DFT results

With r²SCAN with HSE06 band edges, we obtain for As at the In position in wurtzite InN in P6₃mc, hexagonal (remark: a further charge may be stable; this method missed its lab check) an upper limit of the stable charge-state range of 2 e and a lowest stable charge state q of 0.00 e.
With optB88-vdW//rev-vdW-DF2, we obtain for the step in which adsorbed CoH(PF₃)₄ and adsorbed H react to give adsorbed Co(PF₃)₄ and adsorbed H₂ on Co/Si-terminated CoSi(100) (remark: this method puts whole depositions too far uphill) a reaction energy with each species adsorbed separately of -0.32 eV.